DFT results

We ran DFT-PBEsol on CuCo₄Ti in #216 and found that its lattice constant a is 6.505 Å, its density is 8.376 g/cm³, its mean distance to the nearest neighbour is 2.428 Å and its mean distance from Cu to its 16 nearest neighbours is 2.726 Å.
We ran DFT-r2SCAN on Lu_Pt in Cu₃Pt in #221 (1 in 8) and found that its lattice constant a is 3.710 Å, its mean distance from the doped site to its 12 nearest neighbours is 2.689 Å and its change in volume per atom is 2.205 %.
When mercury-site scandium in cinnabar-type mercury selenide (1 in 12) is calculated with DFT-PBEsol, the lattice constant a is 4.132 Å, the lattice constant c is 9.925 Å, the mean distance from the doped site to its 2 nearest neighbours is 2.659 Å and the change in volume per atom is -1.946 %.
We ran DFT-r2SCAN on BiNiIn in #216 and found that its lattice constant a is 6.385 Å, its density is 9.761 g/cm³, its mean distance to the nearest neighbour is 2.765 Å and its shortest distance between two atoms is 2.765 Å.